Computed values

We ran MS-PBEl on neutral Fe$_{Co}$ (14-fold site) in trigonal AlCoFe (P3m1) (36-atom cell, from the pure elements) (remark: doubtful: it includes the strain energy of another functional's geometry) and found that its formation energy E$_{f}$ is 0.55 eV.
When the (100) surface of MoRu2Ni (Imm2) (8.1 Å film) is calculated with DFT (r2SCAN), the E$_{vac}$ − E$_{F}$ is 4.37 eV.